r²SCAN predicts that SrAg2Al3 intermetallic in No. 191 has a lattice constant a of 5.628 Å, a lattice constant c of 4.414 Å, a density of 5.271 g/cm³ and a mean distance to the nearest neighbour of 2.825 Å.
SevenNet-l3i5 (machine-learned potential) gives calcium platinum gold nitride (Ca2PtAuN) in No. 123 a volume of 20.0 Å³ per atom.